Calculations on HI adsorbed on Pt(111) with r2SCAN+rVV10//rev-vdW-DF2 (remark: the same calculation in rev-vdW-DF2 missed its lab check; some starts fell apart, so it may be short-lived) yield a surface binding energy of the adsorbate, E_b (negative if bound) of -0.88 eV.
Calculations on NH3/Ru(10-15) precovered with tmm at a density of 2.2 nm⁻² (1.35 nm² cell, tmm: trimethylenemethane) with rev-vdW-DF2 (remark: this method missed its lab check on clean surfaces; the layer rearranges into a lower form than its reference; the layer has a lower arrangement that the search missed; the search may have missed a lower arrangement of the layer) yield a surface binding energy of the adsorbate, E_b (negative if bound) of -1.06 eV and a change in adsorption energy relative to the clean surface (positive = weaker binding) of 0.29 eV.
With RPBE//rev-vdW-DF2, we obtain for CH3 adsorbed on Rh(211) precovered with 5.6 Cl per nm² (1.07 nm² cell) (remark: the same calculation in rev-vdW-DF2 missed its lab check on clean surfaces) a surface binding energy of the adsorbate, E_b (negative if bound) of -1.20 eV and a change in adsorption energy relative to the clean surface (positive = weaker binding) of 0.68 eV.
With rev-vdW-DF2, we obtain for MoO2Br adsorbed on Si-terminated Mo3Si(110) precovered with 17.7 Si per nm² (1.35 nm² cell) (remark: this method missed its lab check on clean surfaces; the surface itself rearranges; the search may have missed a lower arrangement of the layer) a surface binding energy of the adsorbate, E_b (negative if bound) of -3.79 eV.
With rev-vdW-DF2//r2SCAN+rVV10, we obtain for CO adsorbed on bare 4H-SiC(11-20) (coverage 0.93 per nm², intact) (remark: the same calculation in r2SCAN+rVV10 missed its lab check) an adsorption energy, negative when adsorption is favourable of -1.22 eV.
Calculations on Al(CH3CH(CH2)CH3)3 adsorbed on Al-terminated θ-CuAl2(001) precovered with 5.5 I per nm² (1.83 nm² cell) with optB88-vdW//rev-vdW-DF2 (remark: the same calculation in rev-vdW-DF2 missed its lab check on clean surfaces; it may split as it lands; the search may have missed a lower arrangement of the layer) yield a surface binding energy of the adsorbate, E_b (negative if bound) of -1.13 eV.
With ωB97M-V//r2SCAN+rVV10, we obtain for C2H4 adsorbed on Cl-terminated Ge(100)-(2×1) with one Cl per dimer atom (coverage 0.78 per nm², intact) (remark: not checked against measurements; at best metastable, as a reacted form is lower in r2SCAN+rVV10) an adsorption energy, negative when adsorption is favourable of -0.17 eV.
Calculations on C2H4 on Al-terminated NiAl(100) with r2SCAN+rVV10//rev-vdW-DF2 (remark: the same calculation in rev-vdW-DF2 missed its lab check) yield a surface binding energy of the adsorbate, E_b (negative if bound) of -1.92 eV and a formation energy (reference species: CH4(g), H2(g)) of 0.69 eV.
With r2SCAN+rVV10, we obtain for SiMe3(NMe2) adsorbed on bare tetragonal SrTiO3(001), TiO2-ended (coverage 0.83 per nm², intact) (remark: not checked against measurements; the real surface's reconstruction is left out; at best metastable, as a reacted form is lower in r2SCAN+rVV10) an adsorption energy, negative when adsorption is favourable of -1.61 eV.
With rev-vdW-DF2//r2SCAN+rVV10, we obtain for N2H4 adsorbed on monolayer WS2 (freestanding) (coverage 0.72 per nm², intact) (remark: not checked against measurements) an adsorption energy, negative when adsorption is favourable of -0.25 eV.
With r2SCAN+rVV10//rev-vdW-DF2, we obtain for atomic I adsorbed on Si-terminated CoSi2(111) precovered with 2.7 Me-amd per nm² (1.49 nm² cell, Me-amd: N,N'-dimethylacetamidinate) (remark: the same calculation in rev-vdW-DF2 missed its lab check on clean surfaces; the layer rearranges into a lower form than its reference; the layer has a lower arrangement that the search missed) a surface binding energy of the adsorbate, E_b (negative if bound) of -2.84 eV.
With optB88-vdW//rev-vdW-DF2, we obtain for Ru(EtCp)2 adsorbed on Al/Ru-terminated RuAl(110) (remark: the same calculation in rev-vdW-DF2 missed its lab check) a surface binding energy of the adsorbate, E_b (negative if bound) of -1.35 eV and a formation energy E_f with respect to solid ruthenium and gaseous CH4 and H2 of 12.76 eV.
Calculations on EtOH adsorbed on chlorinated α-Al2O3(0001), with 5.1 terminal Cl and 5.1 bridging OH per nm² (coverage 0.73 per nm², intact) with HSE06-D3//r2SCAN+rVV10 (remark: not checked against measurements) yield an adsorption energy, negative when adsorption is favourable of -1.05 eV.
With ωB97M-V//r2SCAN+rVV10, we obtain for ZrCp(NMe2)3 adsorbed on bare In0.5Ga0.5As(110) (coverage 0.51 per nm², intact) (remark: the same calculation in r2SCAN+rVV10 missed its lab check; the alloy is an ordered stand-in) an adsorption energy, negative when adsorption is favourable of -1.75 eV.
Calculations on CH4/β-Si3N4(0001) with 6.0 Cl nm⁻² and 6.0 NH nm⁻² (coverage 0.67 per nm², intact) with rev-vdW-DF2//r2SCAN+rVV10 (remark: not checked against measurements) yield an adsorption energy, negative when adsorption is favourable of -0.11 eV.
Calculations on TiCpCl3 adsorbed on Si-terminated C54-TiSi2(111) precovered with 8.8 Si per nm² (1.82 nm² cell) with r2SCAN+rVV10//rev-vdW-DF2 (remark: the same calculation in rev-vdW-DF2 missed its lab check on clean surfaces; the search may have missed a lower arrangement of the layer) yield a surface binding energy of the adsorbate, E_b (negative if bound) of -0.68 eV.